DFT-PBEsol predicts that the (001) surface of BaSiSe3 (space group C2/m) (21.3 Å film) has an ionization potential of 4.85 eV. HSEsol predicts that a Ra$_2$TeF$_2$(101) slab (space group I4/mmm) (8.5 Å thick) has an ionization potential of 2.94 eV. vdW-DF-cx predicts that an ultrathin sheet of lead(II) oxide (space group P6$_3$mc) (2-layer slab) (remark: doubtful) has an ionization potential of 4.24 eV. DFT (r2SCAN) predicts that a HgK$_2$Te$_2$(010) slab (space group C2/m) (10.6 Å thick) has an ionization potential of 4.84 eV. DFT-PBEsol predicts that an ordered In$_{0.4}$Al$_{0.6}$Sb(100) slab (space group Imm2) (8.9 Å thick) has an ionization potential of 4.80 eV. HISS+SOC predicts that the (010) surface of fergusonite LuNbO4 (space group C2/c) (10.8 Å film) has an ionization potential of 8.93 eV. mBEEF gives a (11$\bar{2}$0) slab of barium hexafluorotitanate (≈7-Å-thick layer) an ionization potential of 9.94 eV. vdW-DF-C09 predicts that the (110) surface of CsCl-type CsH (space group Pm-3m) (10.5 Å film) has an ionization potential of 2.57 eV. HSEsol gives an ultrathin sheet of scandium oxybromide (space group Pmmn) (3-layer slab) an ionization potential of 8.09 eV. hybrid DFT (HSE06) gives the (100) surface of Fe2TlSe2 (space group I4/mmm) (3.6 Å film) (remark: doubtful) an ionization potential of 3.66 eV. DFT (LDA) predicts that a BiTlRbCs(010) slab (space group Imm2) (15.7 Å thick) has an ionization potential of 2.49 eV. When Te (P3121) is measured, the ionisation energy is 4.9 eV (photoemission threshold). DFT (r2SCAN) gives the (111) surface of Te (space group Pm-3m) (10.9 Å film) an ionization potential of 5.54 eV. HISS gives a TaYN$_2$O(010) slab (space group Pmc2$_1$) (10.9 Å thick) an ionization potential of 5.93 eV. MS0 gives an In$_2$GeSTe$_2$(100) slab (space group I4mm) (8.4 Å thick) an ionization potential of 4.51 eV. DFT-PBEsol gives a CuNiF$_6$(11$\bar{2}$0) slab (space group R$\bar{3}$) (4.9 Å thick) an ionization potential of 8.90 eV. vdW-DF-cx gives a lithium superoxide(001) slab (space group Pbca) (11.0 Å thick) an ionization potential of 4.97 eV. PBEsol+D3(BJ) gives a Na$_2$KP(100) slab (space group Pmmn) (19.6 Å thick) an ionization potential of 2.70 eV. HISS predicts that a CrCa$_2$N$_3$(100) slab (space group P$\bar{1}$) (9.4 Å thick) has an ionization potential of 3.60 eV. r2SCAN+D3(BJ) predicts that a Na$_2$FrAsS$_4$(100) slab (space group I$\bar{4}$2m) (10.8 Å thick) has an ionization potential of 5.69 eV. DFT-PBEsol gives the (100) surface of In2GaAl2As5 (space group C2) (18.5 Å film) an ionization potential of 4.74 eV. TASK predicts that the (110) surface of Cs4KAu5 (space group P4/mmm) (11.7 Å film) has an ionization potential of 3.33 eV. DFT (LDA) gives a TeSe$_5$(100) slab (space group C2) (15.8 Å thick) an ionization potential of 5.64 eV. r2SCAN+D3(BJ) predicts that an ultrathin sheet of Hf$_3$S$_3$Se$_2$Te (space group R3) (2-layer slab) has an ionization potential of 5.69 eV. hybrid DFT (HSE06) gives a Ge$_5$Si(100) slab (space group P2$_1$) (hydrogen-terminated film, 11.8 Å thick) an ionization potential of 5.16 eV. optB88-vdW gives an ultrathin sheet of LaH$_2$I (space group R$\bar{3}$m) (2-layer slab) an ionization potential of 5.91 eV. hybrid DFT (HSE06) predicts that a (11-20) film of Sr2BiI (about 10 Å thick (on the ordered crystal's own axes)) has an ionization potential of 3.91 eV. DFT (LDA) gives an ultrathin sheet of Y$_2$O$_2$BrI (space group P4mm) (2-layer slab) an ionization potential of 6.32 eV. LAK predicts that the (11-20) surface of Mg2Pb3S4Se (space group R-3m) (8.0 Å film) (remark: doubtful: the cells may differ in a second way, such as a distortion that only some of them made, so their differences needn't come from the stated change) has an ionization potential of 5.26 eV. hybrid DFT (HSE06) gives a (110) film of In2PSb (about 9 Å thick) an ionization potential of 5.24 eV. DFT (LDA) gives a rock salt strontium polonide(001) slab (6.8 Å thick) an ionization potential of 5.09 eV. HISS predicts that a (100) film of BeTl2SiTe4 (about 8 Å thick (on the ordered crystal's own axes), with Se for the outermost Te) has an ionization potential of 6.43 eV. r2SCAN+rVV10 predicts that a NiCo$_2$Rb$_2$S$_4$(110) slab (space group Fmmm) (9.8 Å thick) has an ionization potential of 3.66 eV.